According to OFR2, YZrSb (P4/nmm) has an energy of formation of -0.9 eV/atom. In the lab, MgTiO3 (geikielite, R-3) shows a band gap of 3.7 eV. According to evGW@r2SCAN, MgTiO3 (C2/m) has a calculated band gap of 7.5 eV.